crystal & space group & system & method & remark & result \\
\hline
CaMnO$_8$Si$_3$ & Pc & - & DFT-r2SCAN & - & maximum site-projected spin moment 4.520 μ_B \\
NbO$_4$Zr & Pc & - & MACE-MPA-0 (machine-learned potential) & - & volume per atom 11.3 Å^3/atom \\
ordered In$_{0.5}$Ga$_{0.5}$S & - & 2D sheet, +1% equibiaxial in-plane strain & DFT-PBE & doubtful & conduction band minimum below the vacuum level 4.59 eV \\
HfSeTe & - & 2D sheet, +6% equibiaxial in-plane strain & WC & doubtful & conduction band minimum below the vacuum level 4.63 eV \\
ordered PdSe$_{1.5}$S$_{0.5}$ & P2$_1$ & biaxially strained by -0.75% in the (001) plane & rev-vdW-DF2 & - & a-axis lattice constant 5.842 Å; lattice parameter b 5.744 Å; c 7.392 Å; volumetric mass density 6.451 g/cm³; average nearest-neighbour interatomic distance 2.367 Å; shortest Se–X distance (X in the first shell) 2.270 Å \\
SSeZr & - & 2D sheet & PET-MAD-S 1.6 (machine-learned potential) & without LO-TO splitting & highest phonon wavenumber at q = 0 (without LO–TO splitting) 330 cm⁻¹ \\
Al$_3$Ga$_2$In$_2$P$_7$ & I$\bar{4}$m2 & - & SevenNet-l3i5 (machine-learned potential) & - & elastic stiffness coefficient c$_{44}$ 47.86 GPa; VRH Poisson's ratio 0.270; theoretical Vickers hardness (H$_v$, empirical model) 5.741 GPa; longitudinal sound velocity v$_l$ (polycrystalline) 5.845 km/s; transverse sound velocity v$_t$ of the polycrystalline aggregate 3.279 km/s; Debye temperature Θ$_D$ from the average sound velocity 385.6 K \\
BaCaSn2O6 & P4/mmm & - & DFT-r2SCAN & - & conduction-band effective mass 0.22 m0 \\
ordered ScGa$_{0.5}$Al$_{0.5}$O$_3$ & Cm & [100] axis strained uniaxially by -0.5% & DFT-PBEsol & - & conduction-band effective mass 0.50 m0 \\
AgCrSSe & R3m & at 1.5 GPa & DFT-PBE & - & volume per atom 19.5 Å^3/atom \\
AgIn & P4/mmm & biaxially strained by +1.2% in the (001) plane & revPBE+D3(BJ) & - & density of states within about 0.2 eV of the Fermi energy 0.342 states/eV per atom; Fermi velocity averaged over the Fermi surface 11.64 10⁵ m/s; energy difference ΔE with respect to the unstrained lattice 1.598 meV per atom; ⟨σ$_∥$⟩ (tension positive) 1.133 GPa \\
Ir$_3$O$_8$Ti & C2/m & [010] axis strained uniaxially by +1.2% & DFT-PBE & - & volume per atom 10.9 Å^3/atom \\
ordered MoS$_{0.25}$Se$_{1.75}$ & Cm & biaxially strained by +0.8% in the (100) plane & PBE+D3(BJ) & - & distance from molybdenum to the furthest atom in its first coordination sphere 2.541 Å; out-of-plane strain normal to (100) -0.318 % \\
TaTi3Si4 & Pmmm & - & DFT-PBEsol & - & volume per atom 14.5 Å^3/atom \\
ordered Mg$_{0.5}$Zn$_{0.5}$SiN$_2$ & Pc & +1.8% [010]/[001] shear strain & PET-MAD-S 1.6 (machine-learned potential) & - & energy difference ΔE with respect to the unstrained lattice 1.217 meV per atom; tangential stress 2.088 GPa \\
ordered AlP$_{0.5}$As$_{0.5}$ & P3m1 & - & PET-OMAD-S (machine-learned potential) & - & elastic stiffness coefficient c$_{44}$ 31.26 GPa; VRH Poisson's ratio 0.282; theoretical Vickers hardness (H$_v$, empirical model) 5.705 GPa; longitudinal sound velocity v$_l$ (polycrystalline) 6.372 km/s; transverse sound velocity v$_t$ of the polycrystalline aggregate 3.510 km/s; Debye temperature Θ$_D$ from the average sound velocity 417.9 K \\
Co2FeAl & Fm-3m & +1.5% uniaxial strain along [001] & vdW-DF-cx & doubtful & density of states within about 0.2 eV of the Fermi energy 0.278 states/eV per atom; electron spin polarization in an energy window around E$_F$ 59.46 % \\
ordered Sn$_{0.5}$Ge$_{0.5}$S$_{0.25}$Te$_{0.75}$ & Cm & biaxially strained by +1% in the (010) plane & PET-MAD-S 1.6 (machine-learned potential) & - & energy difference ΔE with respect to the unstrained lattice 1.024 meV per atom; ⟨σ$_∥$⟩ (tension positive) 0.560 GPa \\
InAu3O2 & Pmma & - & PBEsol+D3(BJ) & - & density of states within about 0.4 eV of the Fermi energy 0.217 states/eV per atom \\
GaSbSr & R3 & - & PET-OMAD-S (machine-learned potential) & - & min. optical phonon freq. at Γ (imag. as negative) 19.03 cm⁻¹ \\
TaTi2SnSe8 & P2/m & - & r2SCAN+D3(BJ) & - & volume per atom 23.5 Å^3/atom \\
CrW & Cmmm & - & DFT-PBE & - & computed energy gap 0.00 eV \\
Au$_2$Cu$_2$In$_3$Sn & Pmm2 & biaxially strained by +0.5% in the (001) plane & SevenNet-0 (machine-learned potential) & - & energy difference ΔE with respect to the unstrained lattice 0.148 meV per atom; ⟨σ$_∥$⟩ (tension positive) 0.230 GPa \\
CoHf$_4$Ir$_3$Sb$_4$ & P$\bar{4}$3m & - & DFT (LDA) & - & VRH Poisson's ratio 0.306; longitudinal sound velocity v$_l$ (polycrystalline) 4.748 km/s; transverse sound velocity v$_t$ of the polycrystalline aggregate 2.511 km/s; Debye temperature Θ$_D$ from the average sound velocity 310.8 K \\